Simulation summary

ZrO2 in the tetragonal P42/nmc structure with Ga replacing 6.25% of the cations, charge-balanced by vacancies on 1.56% of the O sites (ε_xx = ε_yy = -1% referred to the polar phase's (111) plane, this phase's own lowest-energy orientation, one SQS realization, Zr30Ga2O63) was studied in r2SCAN+rVV10, where its mean Bader charge of Ga equals 1.99 e, its mean Bader charge of Zr equals 2.69 e and its mean Bader charge of O equals -1.34 e.
Within r2SCAN+rVV10, Y-substituted GaN in the layered hexagonal phase, kept flat, with Y at 8.33% cation-site occupancy (lattice-matched in plane to wurtzite (0001), biaxially strained by +2%, one SQS supercell (Ga44Y4N48)) is found to have a mean Bader charge of Ga of 1.69 e, a mean Bader charge of Y of 1.99 e and a mean Bader charge of N of -1.71 e.
Within r2SCAN+rVV10, zb-Ga0.75Sc0.25N:Lu with Lu on 2.08% of cation sites (zero pressure, one Ga35Sc12LuN48 SQS) is found to have a mean Bader charge of Ga of 1.63 e, a mean Bader charge of Sc of 1.88 e, a mean Bader charge of Lu of 1.91 e and a mean Bader charge of N of -1.70 e.
Within r2SCAN+rVV10, Y-doped rocksalt GaN with 25% of the cation sites substituted (zero pressure, one Ga36Y12N48 SQS) is found to have a mean Bader charge of Ga of 1.64 e, a mean Bader charge of Y of 2.02 e and a mean Bader charge of N of -1.74 e.
(Mg, Nb)-codoped w-GaN with Mg on 33.3% and Nb on 16.7% of cation sites (zero pressure, one Ga24Mg16Nb8N48 SQS) was studied in r2SCAN+rVV10, where its mean Bader charge of Ga equals 1.64 e, its mean Bader charge of Nb equals 2.35 e, its mean Bader charge of Mg equals 1.70 e and its mean Bader charge of N equals -1.78 e.
Within r2SCAN+rVV10, wurtzite GaN with Lu on 8.33% of the cation sites ((0001) film at 0% biaxial strain, one quasi-random Ga44Lu4N48 cell) is found to have a mean Bader charge of Ga of 1.66 e, a mean Bader charge of Lu of 1.96 e and a mean Bader charge of N of -1.68 e.
Within r2SCAN+rVV10, Dy-substituted GaN in the layered hexagonal phase, kept flat, with Dy at 8.33% cation-site occupancy (zero pressure, one Ga44Dy4N48 SQS) is found to have a mean Bader charge of Ga of 1.69 e, a mean Bader charge of Dy of 1.91 e and a mean Bader charge of N of -1.71 e.
Within r2SCAN+rVV10, zb-GaN:Sc with Sc on 50% of cation sites (zero pressure, one Ga24Sc24N48 SQS) is found to have a mean Bader charge of Ga of 1.60 e, a mean Bader charge of Sc of 1.87 e and a mean Bader charge of N of -1.74 e.
Within r2SCAN+rVV10, zb-Ga0.75Sc0.25N:B with B on 8.33% of cation sites (zero pressure, one Ga32Sc12B4N48 SQS) is found to have a mean Bader charge of Ga of 1.62 e, a mean Bader charge of Sc of 1.88 e, a mean Bader charge of B of 2.23 e and a mean Bader charge of N of -1.74 e.
zb-GaN:Ca,Hf with Ca on 12.5% and Hf on 12.5% of cation sites (zero pressure, one Ga36Ca6Hf6N48 SQS) was studied in r2SCAN+rVV10, where its mean Bader charge of Ga equals 1.62 e, its mean Bader charge of Hf equals 2.29 e, its mean Bader charge of Ca equals 1.44 e and its mean Bader charge of N equals -1.68 e.
Within r2SCAN+rVV10, monoclinic (P21/c) Hf0.5Zr0.5O2 with Ga on 6.25% of the cation sites and compensating vacancies on 1.56% of the O sites (clamped to the polar phase's (111) plane at +3% biaxial strain, in its own lowest orientation, one quasi-random Hf15Zr15Ga2O63 cell) is found to have a mean Bader charge of Ga of 1.99 e, a mean Bader charge of Hf of 2.72 e, a mean Bader charge of Zr of 2.68 e and a mean Bader charge of O of -1.35 e.
Within r2SCAN+rVV10, w-Al0.75Sc0.25N:Ga with Ga at 50% of cation sites (zero pressure, one Ga24Sc12Al12N48 SQS) is found to have a mean Bader charge of Ga of 1.65 e, a mean Bader charge of Al of 2.49 e, a mean Bader charge of Sc of 1.89 e and a mean Bader charge of N of -1.92 e.